Relaxed structures from a DFT study of N on O's site near the interface of Al2O3 on Al0.25Ga0.75N(0001)

They can include metastable forms and reference structures, such as a clean host or a free molecule. Learned potentials proposed many of the starting structures, and made any amorphous part.

A periodic cell (Al71Ga56H4N76O78, charge +4, net moment 1 μB), relaxed in HSE06:
285
Lattice="11.4785 0 0 -0.4415 11.47 0 -0.3357 -0.4538 23.5157" pbc="T T T"
N 3.514 0.88 0.02
N 5.589 3.183 0.039
N 2.539 4.001 0.113
N 10.962 4.783 0.125
N 7.85 5.494 0.065
N 0.839 10.081 0.069
N 0.367 1.677 0.19
N 8.733 2.393 0.162
N 4.739 6.314 0.158
N 4.008 9.323 0.234
N 6.546 0.16 0.324
N 1.755 7.079 0.277
N 10.047 7.824 0.348
N 9.114 10.9 0.296
N 6.952 8.584 0.355
Al 5.186 1.462 0.732
Ga 2.194 2.172 0.712
Ga 7.359 3.708 0.687
Ga 4.327 4.477 0.742
Ga 2.599 10.615 0.75
Ga 10.488 2.993 0.752
Ga 1.234 5.256 0.801
Ga 9.584 5.986 0.821
Ga 6.54 6.722 0.84
Al 3.505 7.58 0.831
Ga 0.375 8.346 0.849
Ga 10.967 11.331 0.78
Al 8.297 0.707 0.873
Al 5.674 9.856 0.919
Ga 8.729 9.104 0.959
N 5.174 1.399 2.671
N 2.151 2.169 2.686
N 10.511 2.969 2.703
N 7.395 3.728 2.681
N 4.314 4.501 2.703
N 1.238 5.303 2.75
N 3.407 7.561 2.721
N 2.559 10.664 2.708
N 10.946 11.371 2.729
N 8.245 0.678 2.755
N 9.609 6.01 2.768
N 6.522 6.785 2.768
N 0.395 8.307 2.787
N 5.659 9.897 2.783
N 8.738 9.093 2.855
Al 6.506 0.191 3.348
Al 3.444 0.928 3.324
Ga 0.368 1.691 3.344
Ga 5.634 3.193 3.312
Ga 2.549 3.968 3.327
Ga 8.735 2.466 3.35
Ga 10.954 4.738 3.379
Ga 7.839 5.489 3.376
Ga 4.744 6.281 3.363
Al 1.686 7.045 3.365
Ga 10.082 7.799 3.394
Ga 6.957 8.579 3.416
Ga 3.865 9.364 3.353
Ga 0.812 10.118 3.38
Ga 9.173 10.899 3.404
N 6.511 0.19 5.241
N 3.392 0.906 5.238
N 0.298 1.73 5.298
N 8.766 2.483 5.304
N 5.631 3.223 5.265
N 2.53 3.983 5.275
N 10.912 4.712 5.329
N 7.803 5.546 5.316
N 4.778 6.318 5.311
N 1.649 7.04 5.259
N 10.025 7.84 5.334
N 3.825 9.393 5.294
N 0.811 10.136 5.324
N 9.162 10.852 5.347
N 6.976 8.569 5.36
Ga 11.376 -0.07 5.949
Ga 8.269 0.691 5.921
Ga 5.159 1.437 5.886
Ga 2.083 2.201 5.924
Al 10.486 2.968 5.938
Ga 7.399 3.742 5.915
Ga 4.3 4.512 5.878
Ga 1.204 5.262 5.931
Ga 9.593 6.035 5.922
Al 6.517 6.814 5.904
Ga 3.405 7.592 5.899
Ga 0.333 8.339 5.92
Al 8.723 9.096 5.922
Ga 5.616 9.879 5.903
Al 2.534 10.643 5.905
N 5.143 1.457 7.833
N 10.471 2.925 7.85
N 4.24 4.499 7.815
N 6.512 6.816 7.791
N 3.389 7.63 7.843
N 8.734 9.116 7.818
N 2.545 10.624 7.8
N -0.078 -0.032 7.904
N 8.259 0.72 7.875
N 2.04 2.242 7.899
N 7.416 3.717 7.867
N 1.213 5.233 7.901
N 9.592 6.029 7.862
N 0.316 8.332 7.867
N 5.56 9.886 7.852
Al 8.724 2.46 8.446
Ga 5.606 3.242 8.412
Al 2.534 3.987 8.45
Ga 4.721 6.31 8.356
Ga 6.942 8.633 8.403
Al 3.823 9.384 8.432
Ga 6.477 0.202 8.483
Ga 3.38 0.936 8.472
Al 0.311 1.713 8.502
Ga 10.876 4.736 8.495
Ga 7.821 5.537 8.457
Ga 1.633 7.054 8.466
Ga 10.03 7.81 8.486
Ga 0.791 10.11 8.494
Ga 9.172 10.906 8.47
N 8.741 2.482 10.335
N 4.705 6.297 10.269
N 6.918 8.709 10.345
N 3.802 9.404 10.328
N 3.355 0.912 10.445
N 5.58 3.286 10.352
N 2.592 4.012 10.369
N 7.774 5.566 10.43
N 1.606 7.027 10.439
N 9.19 10.916 10.425
N 6.427 0.207 10.455
N 0.284 1.726 10.455
N 10.812 4.732 10.486
N 10.017 7.788 10.453
N 0.824 10.068 10.461
Ga 7.378 3.733 10.883
Al 4.335 4.579 10.896
Ga 1.17 5.214 10.898
Ga 6.423 6.883 10.859
Ga 3.4 7.582 10.887
Ga 8.719 9.148 10.949
Al 5.547 9.898 10.922
Ga 8.244 0.7 11.04
Ga 5.104 1.531 10.999
Ga 2.075 2.244 10.993
Al 10.423 2.954 10.999
Ga -0.069 -0.124 11.081
Ga 0.304 8.287 11.083
Al 2.528 10.622 11.06
Ga 9.483 6.057 11.181
H 8.268 0.724 12.585
O 6.36 7.372 12.645
O 7.349 3.439 12.749
O 4.659 4.771 12.65
O 3.57 7.335 12.716
O 5.226 9.802 12.652
O 4.768 2.087 12.846
O 10.404 2.983 12.848
O 1.033 5.009 12.763
O 8.994 8.995 12.827
O 1.91 2.429 12.94
O -0.207 10.862 12.902
O 2.589 10.86 12.857
O 0.139 7.968 13.049
O 8.875 6.272 13.133
Al 7.9 7.729 13.367
Al 5.676 3.51 13.51
Al 4.964 8.173 13.514
Al 0.55 3.451 13.586
Al 8.799 2.947 13.714
Al 10.623 9.405 13.73
Al 4.151 10.712 13.746
Al 3.715 5.845 13.761
Al 0.678 6.424 13.792
Al 3.36 2.241 13.95
Al 1.644 -0.177 14.13
O 8.655 1.346 14.621
O 5.587 0.341 14.686
O 10.92 5.638 14.733
O 2.209 6.184 14.712
O 4.901 6.681 14.733
O 3.989 3.748 14.786
O 4.163 9.263 14.775
O 0.461 0.957 14.933
O 7.082 8.35 14.869
O 3.156 0.784 14.969
Al 9.137 5.844 14.951
O 9.571 10.261 14.963
O 6.502 3.01 15.064
O 8.939 4.016 15.064
O 0.883 9.849 15.116
Al 10.211 0.509 15.157
Al 6.959 1.285 15.175
O 0.738 3.459 15.339
O 9.425 7.681 15.615
O 7.398 5.81 15.668
Al 6.211 7.055 15.778
Al 8.421 9.191 15.759
Al 7.429 4.095 16.238
Al 4.598 0.71 16.283
Al -0.253 4.701 16.288
Al 0.562 1.97 16.522
Al 2.205 6.397 16.465
Al 3.994 9.032 16.471
Al 4.302 3.92 16.552
O 10.354 1.265 16.705
O 2.472 8.134 16.732
O 6.419 1.044 16.829
Al 1.109 9.351 16.77
O 0.536 6.237 16.931
O 7.606 10.09 16.948
O 9.676 5.555 16.969
O 4.007 2.251 17.088
Al 10.431 7.197 17.063
O 5.202 7.834 17.056
O 3.999 10.643 17.229
O 5.873 4.41 17.268
O 3.168 5.15 17.276
O -0.478 8.882 17.319
O -0.195 3.396 17.542
O 8.422 3.524 17.673
Al 7.354 -0.042 17.774
O 1.583 1.337 17.913
Al 9.589 2.239 17.928
O 7.515 7.373 18.227
O 1.709 9.875 18.412
O 8.562 0.9 18.576
Al 9.055 4.996 18.579
Al 3.308 2.228 18.746
O 9.976 7.272 18.848
Al 4.953 7.5 18.765
Al 10.402 9.204 19.003
Al 1.584 -0.037 19.112
Al 5.886 4.483 19.099
N 6.838 7.856 19.112
O 5.924 10.654 19.08
O -0.563 10.95 19.146
O 2.113 3.566 19.188
O 3.82 8.722 19.235
Al 4.105 10.589 19.191
Al 0.267 3.351 19.33
Al 2.91 5.193 19.262
O 4.648 5.89 19.293
O 1.713 6.579 19.339
O 3.438 0.555 19.439
O 10.536 2.046 19.466
O 4.774 3.162 19.534
O 10.637 4.845 19.514
Al 2.003 8.399 19.55
O 8.82 9.947 19.49
Al 9.898 0.343 19.611
O 7.55 5.037 19.593
Al 7.168 9.65 19.733
Al -0.116 6.577 19.782
O 0.234 8.489 20.045
O 1.634 -0.343 21.025
O 6.725 2.006 21.224
O 0.561 3.523 21.201
O 3.058 5.047 21.161
O 4.026 10.551 21.156
O 9.27 0.496 21.306
Al 5.223 2.825 21.433
O 5.8 4.662 21.382
O 2.172 8.569 21.359
O 3.42 2.198 21.453
O 8.949 3.747 21.489
Al 7.596 5.004 21.537
O 10.828 6.268 21.489
O 5.025 7.592 21.476
O 7.185 9.533 21.474
Al 3.214 0.379 21.564
O 8.001 6.854 21.573
Al 0.554 9.506 21.648
Al 2.255 3.549 21.746
Al 10.604 4.437 21.732
O 10.065 9.15 21.688
Al 8.334 2.016 21.787
Al 4.508 5.824 21.802
Al 3.781 8.947 21.888
Al 9.647 7.444 22.043
Al 8.758 10.327 21.978
Al 6.69 7.953 22.073
H 0.024 1.207 22.686
H 6.216 -0.314 22.816
H 1.395 6.647 22.774

A periodic cell (Al71Ga56H4N75O79), relaxed in r2SCAN:
285
Lattice="11.4785 0 0 -0.4415 11.47 0 -0.3357 -0.4538 23.5157" pbc="T T T"
N 3.506 0.9 0.024
N 5.602 3.184 0.079
N 2.569 4.008 0.142
N 10.984 4.808 0.068
N 7.861 5.506 0.077
N 0.812 10.107 0.067
N 0.376 1.693 0.206
N 8.75 2.414 0.168
N 4.712 6.301 0.242
N 6.92 8.6 0.193
N 3.947 9.344 0.248
N 6.547 0.175 0.325
N 1.744 7.099 0.282
N 9.121 10.938 0.336
N 10.037 7.864 0.351
Al 5.19 1.468 0.739
Ga 2.195 2.193 0.729
Ga 10.505 3.034 0.732
Ga 7.374 3.732 0.695
Ga 4.347 4.472 0.79
Ga 1.235 5.263 0.785
Ga 9.602 5.999 0.78
Ga 6.553 6.768 0.783
Ga 0.358 8.366 0.847
Ga 2.572 10.637 0.76
Ga 10.964 11.355 0.802
Al 8.296 0.737 0.884
Al 3.491 7.591 0.854
Ga 8.663 9.11 0.905
Al 5.667 9.847 0.854
N 5.18 1.398 2.685
N 2.165 2.177 2.708
N 10.529 2.983 2.701
N 7.41 3.735 2.701
N 4.329 4.498 2.75
N 6.532 6.809 2.744
N 3.404 7.575 2.743
N 5.664 9.902 2.747
N 2.559 10.679 2.726
N 8.247 0.694 2.766
N 1.251 5.315 2.751
N 9.626 6.021 2.753
N 0.4 8.319 2.794
N 8.726 9.104 2.824
N 10.955 11.381 2.752
Al 6.511 0.19 3.34
Al 3.452 0.94 3.337
Ga 0.374 1.709 3.343
Ga 8.75 2.486 3.346
Ga 5.652 3.199 3.321
Ga 2.555 3.987 3.335
Ga 7.848 5.514 3.347
Ga 4.761 6.296 3.349
Ga 3.876 9.377 3.347
Ga 10.962 4.759 3.366
Al 1.687 7.055 3.367
Ga 10.074 7.814 3.366
Ga 6.954 8.59 3.404
Ga 0.815 10.125 3.391
Ga 9.17 10.902 3.388
N 6.53 0.179 5.246
N 3.417 0.9 5.257
N 0.322 1.727 5.309
N 8.793 2.48 5.315
N 5.654 3.216 5.285
N 2.55 3.985 5.294
N 10.936 4.716 5.334
N 7.822 5.554 5.309
N 4.803 6.324 5.313
N 1.671 7.045 5.27
N 10.04 7.847 5.327
N 3.85 9.396 5.304
N 0.835 10.133 5.344
N 9.179 10.845 5.347
N 6.994 8.572 5.361
Ga -0.084 -0.077 5.948
Ga 8.292 0.683 5.919
Ga 5.188 1.43 5.898
Ga 2.109 2.197 5.926
Al 10.517 2.968 5.928
Ga 7.426 3.744 5.899
Ga 4.328 4.513 5.874
Ga 1.23 5.264 5.935
Ga 9.615 6.036 5.908
Al 6.54 6.814 5.9
Ga 3.434 7.591 5.905
Ga 0.351 8.333 5.925
Al 8.741 9.091 5.922
Ga 5.64 9.873 5.922
Al 2.561 10.637 5.922
N 10.512 2.916 7.84
N 4.279 4.5 7.821
N 6.544 6.813 7.792
N 8.759 9.101 7.825
N 2.58 10.609 7.827
N -0.056 -0.05 7.915
N 8.291 0.704 7.89
N 5.175 1.439 7.857
N 2.072 2.23 7.907
N 7.448 3.71 7.858
N 1.26 5.235 7.917
N 9.627 6.023 7.86
N 3.435 7.633 7.861
N 0.351 8.32 7.881
N 5.593 9.877 7.883
Al 8.761 2.457 8.421
Ga 5.637 3.236 8.41
Ga 4.763 6.311 8.388
Ga 6.975 8.616 8.443
Ga 6.511 0.19 8.517
Ga 3.405 0.925 8.498
Al 0.343 1.695 8.504
Al 2.578 3.974 8.451
Ga 10.918 4.731 8.484
Ga 7.85 5.532 8.453
Ga 1.686 7.062 8.495
Ga 10.062 7.803 8.503
Al 3.861 9.376 8.482
Ga 0.819 10.098 8.517
Ga 9.2 10.878 8.497
N 8.794 2.48 10.298
N 5.612 3.265 10.35
N 4.766 6.29 10.302
N 0.314 1.69 10.445
N 2.654 3.984 10.362
N 7.824 5.541 10.415
N 6.953 8.679 10.383
N 3.858 9.404 10.389
N 6.475 0.196 10.518
N 3.373 0.894 10.474
N 10.886 4.709 10.467
N 1.689 7.039 10.476
N 10.064 7.772 10.463
N 0.86 10.053 10.485
N 9.214 10.87 10.462
Ga 7.417 3.713 10.86
Al 4.385 4.57 10.921
Ga 1.246 5.209 10.869
Ga 6.492 6.851 10.949
Ga 8.308 0.709 11.019
Ga 5.119 1.522 11.032
Ga 2.086 2.237 11.033
Al 10.476 2.935 10.986
Ga 3.492 7.576 11.005
Ga 8.741 9.092 11.047
Al 5.609 9.868 11.004
Ga -0.043 -0.155 11.129
Ga 0.344 8.271 11.123
Al 2.558 10.607 11.111
Ga 9.552 6.019 11.164
H 8.49 0.896 12.549
O 7.348 3.319 12.695
O 4.753 4.77 12.66
O 1.201 5.012 12.708
O 6.546 7.263 12.733
O 5.369 9.742 12.739
O 4.699 2.094 12.847
O 10.422 2.937 12.809
O 3.792 7.33 12.81
O 9.016 8.892 12.892
O -0.2 10.803 12.932
O 2.619 10.813 12.911
O 1.827 2.428 12.95
O 9.055 6.127 13.025
O 0.19 7.926 13.067
Al 5.703 3.465 13.483
Al 8.781 2.682 13.605
Al 0.488 3.582 13.636
Al 8.068 7.53 13.595
Al 5.245 8.092 13.748
Al 0.77 6.388 13.754
Al 4.183 10.572 13.766
Al 3.843 5.825 13.855
Al 10.62 9.332 13.858
Al 3.276 2.27 13.964
Al 1.574 -0.164 14.19
O 11.041 5.308 14.501
O 8.536 1.176 14.627
O 5.454 0.312 14.724
Al 9.218 5.479 14.75
O 2.269 6.21 14.701
O 3.904 3.793 14.759
O 4.194 9.192 14.839
O 4.985 6.596 14.932
O 6.983 8.301 14.92
O 0.345 0.88 15.048
O 3.008 0.855 15.024
O 6.439 2.904 15.016
O 8.962 3.726 14.969
O 9.541 10.272 14.992
O 7.418 5.64 15.136
O 0.794 9.795 15.11
Al 6.873 1.174 15.247
Al 10.085 0.491 15.311
O 9.456 7.776 15.302
O 0.837 3.394 15.378
Al 8.284 9.262 15.701
Al 7.377 4.068 16.066
Al 6.38 6.873 16.078
Al 4.465 0.737 16.313
Al -0.174 4.696 16.266
Al 2.213 6.463 16.446
Al 4.183 3.957 16.518
Al 3.996 9.029 16.546
Al 0.489 1.982 16.562
O 9.689 5.543 16.587
O 0.492 6.341 16.719
O 2.422 8.184 16.749
O 7.504 10.435 16.676
O 10.213 1.425 16.759
Al 1.023 9.332 16.778
O 6.253 1.117 16.891
Al 10.321 7.196 16.868
O 3.901 2.301 17.115
O 5.791 4.464 17.106
O 5.197 7.923 17.156
O 3.067 5.163 17.267
O 10.861 8.863 17.29
O 3.891 10.669 17.251
O 7.419 6.74 17.479
O -0.193 3.482 17.564
O 8.306 3.77 17.598
Al 7.277 0.08 17.818
O 1.443 1.362 17.969
Al 9.486 2.499 17.976
Al 8.528 5.624 18.23
O 1.574 9.904 18.402
O 8.447 1.088 18.602
O 9.856 6.947 18.672
Al 3.424 2.286 18.849
Al 5.105 7.568 18.873
Al 10.314 9.311 18.945
Al 5.862 4.567 18.953
Al 1.521 0.006 19.127
O 5.884 10.711 19.072
O 2.189 3.571 19.226
O 4.615 5.907 19.247
O 3.742 8.73 19.243
Al 4.077 10.572 19.204
O -0.648 11.009 19.168
Al 0.348 3.294 19.344
Al 2.885 5.26 19.264
O 1.674 6.613 19.267
O 8.687 9.968 19.259
O 3.412 0.568 19.441
O 10.475 2.126 19.455
O 4.888 3.18 19.524
Al 1.936 8.406 19.5
Al 9.814 0.455 19.554
O 7.436 5.086 19.625
O 10.962 4.793 19.728
Al -0.174 6.534 19.74
O 6.444 8.055 19.849
Al 7.081 9.635 19.767
O 0.084 8.448 19.917
O 1.587 -0.308 21.023
O 3 5.067 21.186
O 3.965 10.534 21.178
O 9.296 0.543 21.287
O 6.738 1.985 21.27
O 0.6 3.279 21.296
O 2.024 8.599 21.324
O 3.48 2.213 21.435
Al 5.275 2.87 21.454
O 8.951 3.778 21.474
O 5.76 4.68 21.51
Al 7.584 5.038 21.498
O 10.822 6.358 21.5
O 7.223 9.697 21.532
Al 3.199 0.393 21.567
Al 10.667 4.439 21.582
O 8.014 6.857 21.594
O 4.795 7.545 21.623
O 10.031 9.22 21.65
Al 0.462 9.538 21.631
Al 8.363 2.067 21.785
Al 2.268 3.523 21.771
Al 6.604 7.995 21.758
Al 4.442 5.809 21.893
Al 3.654 8.918 21.889
Al 9.615 7.483 22.043
Al 8.749 10.413 22.028
H 0.052 1.246 22.699
H 6.247 -0.289 22.815
H 1.365 6.671 22.777
